Computed values

Calculations on La5Ni2Ge (space group I4/mcm) with r²SCAN yield an EFG tensor eigenvalue V_zz for Ni of -4.71 ×10²¹ V/m², an EFG asymmetry (Ni) of 0.01, a size of the Ni NMR quadrupolar coupling C_Q of 18.4 MHz, a highest Ni NQR frequency of 9.22 MHz, an EFG tensor eigenvalue V_zz for Ge of -3.24 ×10²¹ V/m² and an EFG asymmetry (Ge) of 0.00. With r2SCAN+rVV10, we obtain for C14H10O4 (space group P2/c) a mean atoms-in-molecules (AIM) basin volume for C of 9.6 Å3, a mean atoms-in-molecules (AIM) basin volume for H of 5.4 Å3 and a mean atoms-in-molecules (AIM) basin volume for O of 17.1 Å3. Calculations on Ag5Al (space group P2/m) with r²SCAN yield an average interband dielectric loss factor ε″ over the 800–2500 nm band of 34. With r2SCAN+SOC, we obtain for RaHfS3 (space group Pm-3m) a linear spin-splitting coefficient of the conduction band of 0.00 eV Å. With r2SCAN+rVV10, we obtain for Y4SnS2 (space group Cmcm) a cell volume per atom of 24.8 Å³ per atom. With HSE, we obtain for KBiCuBr6 (space group C2) a largest sphere-integrated Cu moment magnitude of 0.59 μB. With r²SCAN, we obtain for Ra2PuTiO6 (space group Fm-3m) a computed energy gap of 1.18 eV. Calculations on Ni14AlAs (space group P4/mmm) with r²SCAN yield a magnetic moment per atom of 0.49 μB per atom. Calculations on Ca2Rh2In3 (space group C2/m) with r²SCAN yield a mean atoms-in-molecules (AIM) basin volume for Ca of 14.5 Å3, a mean atoms-in-molecules (AIM) basin volume for Rh of 26.1 Å3 and a mean atoms-in-molecules (AIM) basin volume for In of 24.8 Å3. With r²SCAN, we obtain for Zr6TaIn5 (space group Cmmm) a stiffness coefficient c11 of 138 GPa, a stiffness coefficient c12 of 74.4 GPa, a stiffness coefficient c13 of 99.2 GPa, a stiffness coefficient c22 of 156 GPa, a stiffness coefficient c23 of 90.5 GPa and a stiffness coefficient c33 of 123 GPa. With r²SCAN, we obtain for Ba2Pd3Sn (space group R-3m) an abs. cross section per particle volume (small sphere in water, 400–700 nm) of 21 μm²/μm³ and an abs. cross section per particle volume (small sphere in water, 700–1350 nm) of 7.2 μm²/μm³. With r²SCAN, we obtain for GaBO3 (space group Pnma) an EFG tensor eigenvalue V_zz for Ga of 3.76 ×10²¹ V/m², an EFG asymmetry (Ga) of 0.85, a size of the Ga NMR quadrupolar coupling C_Q of 15.5 MHz, a highest Ga NQR frequency of 8.65 MHz, an EFG tensor eigenvalue V_zz for B of 3.02 ×10²¹ V/m² and an EFG asymmetry (B) of 0.11. Calculations on Ca2Ga2Ge (space group C2/m) with r²SCAN yield an average Ca Bader charge of 1.33 e, an average Ga Bader charge of -0.81 e and an average Ge Bader charge of -1.04 e. With r2SCAN+rVV10, we obtain for RbK5As2 (space group P3m1) a computed energy gap of 0.44 eV. With r2SCAN+rVV10 shifted to the HSE06 gap, we obtain for C13H16Br2Zr (space group P-1) a direct absorption edge (α = 1 μm⁻¹) of 2.95 eV, a computed energy difference ΔE (absorption onset minus band gap) of 0.08 eV, a direct absorption edge (α = 10 μm⁻¹) of 3.93 eV, a 589 nm absorption coefficient due to k-conserving transitions of 0.00 per μm and a η_max of an ideal 0.5 μm thick solar cell (direct transitions only) of 2.8 %. Calculations on Ba2SrPt4Sn3 (space group P-4m2) with r²SCAN yield a size of the Sr NMR quadrupolar coupling C_Q of 66.8 MHz and a highest Sr NQR frequency of 11.1 MHz. Calculations on Sr4PtCu3 (space group Pmm2) with r²SCAN yield an occupation n_5d per Pt atom of 9.5, a Pt 5d-band center vs. E_F (occupied states) of -2.89 eV, an occupation n_3d per Cu atom of 9.9 and a Cu 3d-band center vs. E_F (occupied states) of -2.88 eV. With r2SCAN+U, we obtain for elpasolite Cs2NaPuCl6 an average Cs Bader charge of 0.89 e, an average Na Bader charge of 0.88 e, an average Pu Bader charge of 2.04 e and an average Cl Bader charge of -0.79 e. Calculations on FrScPuSe5 (space group Cmcm) with r2SCAN+rVV10 yield an energy above hull (E_hull) of 0.0 meV/atom, a crystal density of 6.46 g/cm3 and a spin-orbit-corrected formation energy per atom of -1.581 eV per atom. With r²SCAN, we obtain for VCu3Au12 (space group P4/mmm) a computed energy gap of 0.00 eV. Calculations on recoil-free γ-ray resonance absorption by antimony-121 in CsKSn2Sb2 (space group P3m1) with r2SCAN+rVV10 yield a mean IS (vs. InSb) of -0.26 mm/s. Calculations on ScCuGe (space group Pnma) with r²SCAN yield a Sc 3d PDOS at E_F (states/eV/Sc atom) of 0.40, a Cu 3d PDOS at E_F (states/eV/Cu atom) of 0.048, a Ge 4s PDOS at E_F (states/eV/Ge atom) of 0.004 and a Ge 4p PDOS at E_F (states/eV/Ge atom) of 0.077. With r²SCAN, we obtain for Mg5Au2Zn (space group Pbam) a Fermi-level density of states g(E_F) in the presence of SOC of 0.29 per eV per atom. With r2SCAN+U, we obtain for MgFeGe2O6 (space group P21/c) a nearest-neighbour Ge–O distance of 1.71 Å, a nearest-neighbour Mg–O distance of 2.00 Å and a nearest-neighbour Fe–O distance of 2.03 Å.